## Ta2S5 (space group C2/m)
GGA-PBEsol results
a-axis length: 15.14 Å
lattice parameter b: 4.659 Å
density: 4.959 g/cm^3
mean distance to the closest neighbouring atom: 2.277 Å
angle between the a and c axes of the conventional cell: 91.36 deg
shortest Ta–neighbor distance in the first coordination shell: 2.180 Å

## NiCuAl2 (space group P4/mmm), -3% biaxial strain in the (110) plane
GGA-PBE results
a-axis length: 2.901 Å
cell parameter along the c axis: 5.796 Å
density: 6.007 g/cm^3
mean distance to the closest neighbouring atom: 2.451 Å
shortest Cu–neighbor distance in the first coordination shell: 2.505 Å
longest Cu–X distance (X = first-shell neighbor): 2.901 Å

## HfZrCrN3 (space group P3m1)
GGA-PBE results
a-axis length: 3.181 Å
cell parameter along the c axis: 7.432 Å
density: 9.273 g/cm^3
mean distance to the closest neighbouring atom: 2.184 Å

## Sn4S7Se (space group P3m1)
PBE+D3(BJ) results
a-axis length: 3.688 Å
cell parameter along the c axis: 23.37 Å
density: 4.695 g/cm^3
mean distance to the closest neighbouring atom: 2.597 Å
shortest Se–neighbor distance in the first coordination shell: 2.686 Å
longest Se–X distance (X = first-shell neighbor): 2.686 Å